Calculated properties

DD-PBE0 on HSE06 geometries predicts that the Mg_In–V_P pair in zincblende InP (charge +1, spin 1/2, about C3v symmetry, nucleus: Mg with 3 P at 2.46 Å, part of the defect, 4.65 Å from the atom with the most spin) (remark: this charge is never the stable one; the isotropic part lacks core polarization) has a ²⁵Mg Fermi contact term a_iso of 0.02 MHz and an axial component b of the ²⁵Mg hyperfine tensor (A∥ = A_iso + 2b) of -0.30 MHz.
HSE06 predicts that interstitial H near the interface of Al2SiO5 on GaN(0001) (2.8 Å into the amorphous Al2SiO5 from interface 2, the N face, (000-1), of GaN against Al2SiO5, bonded to 1 O at charge +1, bonded to 1 Al at charge -1) (remark: one site in one model) has a net spin polarization N↑ − N↓ in charge state 0 of 1 μB, a net atomic charge on the H atom from IAO population analysis, charge state 0 of 0.04 e and a Hirshfeld spin on the main spin-bearing atom, H, q = 0 of 0.76 μB.
HSE06 gives the point defect Mn_Ge in diamond-cubic Ge [Fd-3m] (at the measured lattice, charge -2, spin 5/2, about Td symmetry, nucleus: Ge with 4 Ge at 2.44 to 2.45 Å, 6.19 Å from the atom with the most spin, mean of 12 alike) (remark: the isotropic part lacks core polarization) a ⁷³Ge isotropic HF parameter a of -1.40 MHz and a uniaxial part (A∥ − A_iso)/2 of the Ge-73 hyperfine tensor of -0.08 MHz.
LAK on r2SCAN geometries gives an In atom (bonded to 5 O; 3.66 Å from the defect) at an O vacancy (charge +2; the missing O was bonded to 2 In and 2 Zn; nearest metals Zn at 2.2 Å, In at 2.5 Å, Zn at 2.6 Å, In at 2.7 Å and Zn at 3.6 Å) in amorphous In-Ga-Zn oxide (In:Ga:Zn = 3:1:1) (remark: such values missed their lab check, which had only other elements; a learned potential made the glass) a ¹¹⁵In quadrupolar coupling constant C_Q of -213 MHz.
r2SCAN+rVV10//rev-vdW-DF2 predicts that the reaction NH3* + F* → NH2* + HF* on Si/Ti-terminated Ti5Si3(0001) (remark: the same calculation in rev-vdW-DF2 missed its lab check; run without spin, with rev-vdW-DF2's change with spin added; the program warned about an electronic state) has a barrier height from the separately adsorbed reactants of 2.24 eV.
r2SCAN with HSE06 band edges + a polaron self-interaction correction predicts that Li on Zr's site in HfZrO4 [Cmmm] (in the growth that favours it most, with chemical potentials relative to the elements of -2.77 eV for Li and -9.04 eV for Zr) (remark: the host itself is unstable; the chemical potentials are unsure; not checked against measurements) has a formation energy at the VBM for charge state -2 of 7.23 eV.
r2SCAN gives W_Al at the Al-terminated θ-CuAl2(001)/O-terminated α-quartz SiO2(0001) coincidence interface (one solute atom per 1.08 nm², matched at 3:5 surface cells, rotated by 15°, SiO2 strained by 3.5% and -0.4%) (remark: not checked against measurements; an idealized interface, with no sites tried inside the SiO2; the partner has distorted) a ΔE_seg for the lowest-energy segregation site, bulk CuAl2 substitutional reference (negative = attractive) of -0.13 eV.
optB86b-vdW on r2SCAN geometries predicts that Be migration by the vacancy mechanism in RuTi [Pm-3m] (on Ru's site, paired with a vacancy of Ru) (remark: not checked against measurements; a structure wasn't relaxed in its final electronic state; an upper bound; activation energies built on it missed their lab check) has an activation energy for migration in three dimensions of 3.77 eV.
r2SCAN on r2SCAN+rVV10 geometries predicts that an N atom (in C4H12N, which has no bond to the surface; bonded to 2 H and 2 C; donating 2 H bonds to O) of reacted HNEt2 (turned into C4H12N (with H from the slab, with no bond to the surface)) on α-quartz SiO2(0001) with a geminal silanol density of 9.7 nm⁻² (coverage 0.70 per nm²) (remark: other products may be lower) has an atoms-in-molecules (AIM) charge on N in the ground state of -1.18 e, a final-state Bader charge of N, including the core-hole charge of -1.22 e and a gain in QTAIM electron population of the adsorbate due to the core hole (exaggerates the charge transfer) of 0.13.
r2SCAN predicts that the F_O–H_i pair in α-SnO [P4/nmm] (charge 0) has a mean Bader charge per atom for 2 Sn atoms lying 2.3 Å from the defect center of 1.21 e, a mean Bader charge per atom for 2 Sn atoms lying 2.5 Å from the defect center of 1.37 e, a mean Bader charge per atom for 2 O atoms lying 2.5 Å from the defect center of -1.31 e, a mean Bader charge per atom for 2 O atoms lying 2.6 Å from the defect center of -1.31 e, a Bader charge of one O atom 3.8 Å from the defect center of -1.31 e and a mean Bader charge per atom for 2 Sn atoms lying 4.2 Å from the defect center of 1.33 e.
rev-vdW-DF2 predicts that F diffusion toward the bulk at the Al-terminated RuAl(100) surface (the most weakly bound atom of an adsorbed layer of 9.8 F atoms/nm² (7 per cell), with the others left on the surface, from its most stable site on the surface to that up to 2.15 Å deep) (remark: not checked against measurements; rough, as the saddle is mainly a motion of other atoms; the saddle leads to a state with another adatom moved) has a zero-point vibrational energy (ZPVE) correction to the barrier height of 0 eV and a pre-exponential factor k0 of the rate coefficient at 300 °C of 2.9e+12 s⁻¹.
RPBE predicts that Al-site Mn at the commensurate Al3Sc(111)/TaN(0001) heterointerface, with TaN in the WC structure type and N-terminated (one solute atom per 0.87 nm², matched at 1:4 surface cells, rotated by 0°, TaN strained by -1.6% and -1.6%) (remark: the same calculation in r2SCAN missed its lab check; an idealized interface, with no sites tried inside the TaN; the conductor would break within itself first; the fracture surfaces are metastable) has a Rice-Wang strengthening energy per solute atom (positive = strengthening, negative = embrittling), solute remaining on the Al3Sc surface of 0.35 eV.